DFT results

Cu₃Ir [C2/m]
functional: r2SCAN meta-GGA
shortest distance from Cu to its first shell of neighbours: 2.561 Å
longest distance from Cu to its first shell of neighbours: 2.629 Å